Computed values

Within PBE0-D3(BJ), gaseous BMe2(NEt2) is found to have a dipole moment of 1.31 D, a HOMO energy of -6.83 eV, a calculated HOMO-LUMO gap of 6.63 eV, a zero-point energy of 573.0 kJ/mol, a standard entropy at 298 K of 427 J/(mol K) and a harmonic wavenumber of the strongest infrared band of 1533 cm-1.

gaseous SiH(OMe)2 (name: hydridodimethoxosilicon) was studied in ωB97M-V without VV10//ωB97X-D3(BJ), where its dipole moment equals 1.40 D.

Within scalar-relativistic r2SCAN, an isolated Ar⁰–Sc⁰ atom pair (lowest state found, a positive value means Sc is the positive end of the dipole) is found to have a dipole moment (3 Å apart) of -1.76 D, a dipole moment (3.25 Å apart) of -1.29 D and a dipole moment (3.5 Å apart) of -0.91 D.

gaseous ZrF3 was studied in PBE0-D3(BJ), where its dipole moment equals 0.00 D, its HOMO energy equals -5.88 eV, its calculated HOMO-LUMO gap equals 3.57 eV, its zero-point energy equals 14.1 kJ/mol and its standard entropy at 298 K equals 312 J/(mol K).

gaseous InH3(OMe2) was studied in PBE0-D3(BJ), where its dipole moment equals 3.69 D, its HOMO energy equals -7.43 eV, its calculated HOMO-LUMO gap equals 6.93 eV, its zero-point energy equals 261.0 kJ/mol, its standard entropy at 298 K equals 371 J/(mol K) and its harmonic wavenumber of the strongest infrared band equals 1780 cm-1.

Within scalar-relativistic r2SCAN, an isolated pair of neutral V and La atoms (lowest electronic state found, positive if the La end is positive) is found to have a dipole moment (0.7 Å apart) of 0.90 D, a dipole moment (0.8 Å apart) of 1.44 D, a dipole moment (0.9 Å apart) of 2.89 D, a dipole moment (1 Å apart) of 3.15 D, a dipole moment (1.1 Å apart) of 2.67 D and a dipole moment (1.2 Å apart) of 1.36 D.

Within PBE0-D3(BJ), gaseous Hf(OMe)3(SMe) is found to have a dipole moment of 2.86 D, a HOMO energy of -6.34 eV, a calculated HOMO-LUMO gap of 5.91 eV, a zero-point energy of 427.1 kJ/mol, a standard entropy at 298 K of 561 J/(mol K) and a harmonic wavenumber of the strongest infrared band of 1224 cm-1.

Within PBE0-D3(BJ), gaseous GeI4 is found to have a dipole moment of 0.00 D, a HOMO energy of -7.80 eV, a calculated HOMO-LUMO gap of 4.25 eV, a zero-point energy of 7.8 kJ/mol, a standard entropy at 298 K of 414 J/(mol K) and a harmonic wavenumber of the strongest infrared band of 268 cm-1.

Within ωB97M-V without VV10//ωB97X-D3(BJ), gaseous IrO2 (name: iridium dioxide) is found to have a dipole moment of 0.49 D.

gaseous SnH3Me was studied in PBE0-D3(BJ), where its dipole moment equals 0.78 D, its HOMO energy equals -8.41 eV, its calculated HOMO-LUMO gap equals 8.12 eV, its zero-point energy equals 146.8 kJ/mol, its standard entropy at 298 K equals 284 J/(mol K) and its harmonic wavenumber of the strongest infrared band equals 1931 cm-1.

Within ωB97M-V without VV10//ωB97X-D3(BJ), gaseous HfCl(NH3) (name: amminechlorohafnium) is found to have a dipole moment of 7.56 D.

gaseous triplet RuH(OSi(CH3)(OSiH3)2)(tmm)(CO)2 (tmm: trimethylenemethane) was studied in ωB97X-D3(BJ) (remark: a species has a lower, rearranged form; a species is a high-lying triplet, not what would really form), where its dipole moment equals 3.66 D.

gaseous Ge(vinyl)4 (name: tetravinylgermane) was studied in ωB97M-V without VV10//ωB97X-D3(BJ), where its dipole moment equals 0.17 D.

Within ωB97M-V without VV10//ωB97X-D3(BJ), gaseous Si(SiMe3)F3 (name: trifluoro(trimethylsilyl)silane) is found to have a dipole moment of 3.47 D.

Within ωB97M-V without VV10//ωB97X-D3(BJ), gaseous YMe3 (name: trimethylyttrium) is found to have a dipole moment of 3.32 D.

Within ωB97X-D3(BJ), gaseous Ni(CH3)Cp is found to have a dipole moment of 1.49 D.

Within PBE0-D3(BJ), gaseous Ru(CO)4 is found to have a dipole moment of 0.99 D, a HOMO energy of -6.85 eV, a calculated HOMO-LUMO gap of 3.72 eV, a zero-point energy of 86.2 kJ/mol and a standard entropy at 298 K of 409 J/(mol K).

gaseous B(CH2SiMe3)Cl2 was studied in PBE0-D3(BJ), where its dipole moment equals 2.26 D, its HOMO energy equals -8.43 eV, its calculated HOMO-LUMO gap equals 7.38 eV, its zero-point energy equals 381.1 kJ/mol, its standard entropy at 298 K equals 457 J/(mol K) and its harmonic wavenumber of the strongest infrared band equals 1158 cm-1.

Within PBE0-D3(BJ), gaseous Si(iBu)Cl3 is found to have a dipole moment of 2.33 D, a HOMO energy of -8.81 eV, a calculated HOMO-LUMO gap of 8.43 eV, a zero-point energy of 336.2 kJ/mol, a standard entropy at 298 K of 439 J/(mol K) and a harmonic wavenumber of the strongest infrared band of 594 cm-1.

Within ωB97M-V without VV10//ωB97X-D3(BJ), gaseous Fe(CO)3(N2) (name: tricarbonyl(dinitrogen)iron) is found to have a dipole moment of 2.71 D.

Within PBE0-D3(BJ), gaseous Ru(vtms)(CO)4 (vtms: vinyltrimethylsilane) is found to have a dipole moment of 1.44 D, a HOMO energy of -6.61 eV, a calculated HOMO-LUMO gap of 5.15 eV, a zero-point energy of 496.6 kJ/mol, a standard entropy at 298 K of 605 J/(mol K) and a harmonic wavenumber of the strongest infrared band of 2117 cm-1.

Within rev-vdW-DF2, gaseous Sc(C5H7O3)3 (C5H7O3 has SMILES COC(=O)C=C(C)[O-]) (from the crystal with space group P-1, 2 formula units per primitive cell, hypothetical packing copied from the Al analogue) is found to have a dipole moment of 2.52 D and a mean Sc-O bond length of 2.103 Å.

an isolated Ag⁰–Ba⁰ atom pair (lowest state found, a positive value means Ba is the positive end of the dipole) was studied in scalar-relativistic r2SCAN, where its dipole moment (0.35 Å apart) equals 3.77 D, its dipole moment (0.4 Å apart) equals 3.94 D, its dipole moment (0.45 Å apart) equals 2.89 D, its dipole moment (0.5 Å apart) equals -0.29 D, its dipole moment (0.6 Å apart) equals 0.19 D and its dipole moment (0.7 Å apart) equals 1.49 D.

Within scalar-relativistic r2SCAN, an isolated Sr⁰–Pt⁰ atom pair (lowest state found, a positive value means Pt is the positive end of the dipole) is found to have a dipole moment (1.4 Å apart) of -5.60 D, a dipole moment (1.5 Å apart) of -5.67 D, a dipole moment (1.6 Å apart) of -5.71 D, a dipole moment (1.8 Å apart) of -5.92 D, a dipole moment (2 Å apart) of -6.47 D and a dipole moment (2.2 Å apart) of -7.24 D.

gaseous Mo(SiH3)(CO)2(NO) was studied in ωB97X-D3(BJ), where its dipole moment equals 2.17 D.

gaseous CH2SiH3 (name: silylmethyl radical) was studied in ωB97M-V without VV10//ωB97X-D3(BJ), where its dipole moment equals 0.67 D.

Within scalar-relativistic r2SCAN, an isolated pair of neutral Zn and Au atoms (lowest electronic state found, positive if the Au end is positive) is found to have a dipole moment (0.35 Å apart) of -1.28 D, a dipole moment (0.4 Å apart) of -2.50 D, a dipole moment (0.45 Å apart) of -3.08 D, a dipole moment (0.5 Å apart) of -2.40 D, a dipole moment (0.6 Å apart) of -1.71 D and a dipole moment (0.7 Å apart) of -0.92 D.

gaseous [SnI4]2 was studied in PBE0-D3(BJ), where its dipole moment equals 0.04 D, its HOMO energy equals -7.76 eV, its calculated HOMO-LUMO gap equals 4.15 eV, its zero-point energy equals 13.7 kJ/mol, its standard entropy at 298 K equals 696 J/(mol K) and its harmonic wavenumber of the strongest infrared band equals 221 cm-1.

gaseous SiO(OH)2 (name: dihydroxooxosilicon) was studied in ωB97M-V without VV10//ωB97X-D3(BJ), where its dipole moment equals 2.00 D.

gaseous SO2F (name: fluorodioxosulfur) was studied in ωB97M-V without VV10//ωB97X-D3(BJ), where its dipole moment equals 1.22 D.

Within ωB97X-D3(BJ), gaseous SiH2INHNH2 is found to have a dipole moment of 1.15 D.

gaseous InMe2(StBu) was studied in PBE0-D3(BJ), where its dipole moment equals 1.96 D, its HOMO energy equals -6.52 eV, its calculated HOMO-LUMO gap equals 5.65 eV, its zero-point energy equals 510.3 kJ/mol, its standard entropy at 298 K equals 491 J/(mol K) and its harmonic wavenumber of the strongest infrared band equals 745 cm-1.